First-principles data

Cs2Li4Br5Cl (space group I-42m), +2.4% shear strain between [100] and [001] by r²SCAN -> mean distance to the nearest neighbour 2.670 Å, shortest distance from Cl to its first shell of neighbours 2.390 Å, longest distance from Cl to its first shell of neighbours 2.401 Å
CoNi2Al (space group R-3m), on the lattice of CoNi2Cu by r²SCAN -> mean distance to the nearest neighbour 2.470 Å, mean distance from the Al site to its 12 nearest neighbours 2.476 Å
Na2CdGeTe2Se2 (space group C2), on the lattice of Ag2CdGeTe2Se2 by r²SCAN -> mean distance to the nearest neighbour 2.530 Å, mean distance from the Na site to its 4 nearest neighbours 2.814 Å
InGa2P3 (space group I-4m2), +3% biaxial strain in the (001) plane, other dimensions held by r²SCAN -> mean distance to the nearest neighbour 2.452 Å, shortest distance from Ga to its first shell of neighbours 2.427 Å, longest distance from Ga to its first shell of neighbours 2.434 Å
CaZnSi (space group C2/m), on the lattice of CaZnAl by r²SCAN -> mean distance to the nearest neighbour 2.734 Å, mean distance from the Si site to its 4 nearest neighbours 2.626 Å
alpha-vanadium pentoxide, +4.5% uniaxial strain along [010], other dimensions held by r²SCAN -> mean distance to the nearest neighbour 1.693 Å, shortest distance from V to its first shell of neighbours 1.573 Å, longest distance from V to its first shell of neighbours 2.115 Å
zinc-blende beryllium sulfide, +1.5% biaxial strain in the (110) plane, other dimensions held by r²SCAN -> mean distance to the nearest neighbour 2.124 Å, shortest distance from S to its first shell of neighbours 2.124 Å, longest distance from S to its first shell of neighbours 2.138 Å
MgZnO2 (space group P-3m1), +1% uniaxial strain along [0001], other dimensions held by r²SCAN -> mean distance to the nearest neighbour 2.120 Å, shortest distance from O to its first shell of neighbours 2.101 Å, longest distance from O to its first shell of neighbours 2.148 Å
titanium(IV) nitride (Ti3N4) (space group I-43d), on the lattice of Zr3N4 by r²SCAN -> mean distance to the nearest neighbour 1.946 Å, mean distance from the Ti site to its 8 nearest neighbours 2.431 Å
CaCu (space group Cmcm), on the lattice of CaAu by r²SCAN -> mean distance to the nearest neighbour 2.762 Å, mean distance from the Cu site to its 9 nearest neighbours 3.013 Å
ZrCr2 (space group Fd-3m), on the lattice of TaCr2 by r²SCAN -> mean distance to the nearest neighbour 2.578 Å, mean distance from the Zr site to its 16 nearest neighbours 2.890 Å
La2ScSn2 (space group Immm), on the lattice of La2ScGe2 by r²SCAN -> mean distance to the nearest neighbour 2.975 Å, mean distance from the Sn site to its 3 nearest neighbours 2.769 Å